crystal; symmetry; functional; formation energy per atom [eV/atom]; experimental value
Cs2LiAlAs2; Pmmn; r²SCAN+rVV10; -0.65; -
sodium tetrasilicate; P6_3/m; r²SCAN+rVV10; -2.83; -
YHf3N2; P6_3/mmc; LDA; -1.39; -
BeGa2SiN4; I-4; r²SCAN; -1.00; -
Zn3TeI4; I-4m2; r²SCAN+rVV10; -0.63; -
CsBaSr2Mg7Al9N16; P1; r²SCAN; -1.24; -
ReB6O12; P-1; r²SCAN; -2.27; -
NaSnP; P3m1; r²SCAN+rVV10; -0.39; -
HfTi3N2; Amm2; r²SCAN; -1.41; -
Na6SeS5; P321; r²SCAN+rVV10; -1.02; -
Sr3Bi4O13; R3m; vdW-DF-cx; -1.53; -
tin sesquisulfide; R-3; r²SCAN+rVV10; -0.42; Sn2S3 (Pnma): formation enthalpy = -263.59 kJ/mol (298 K)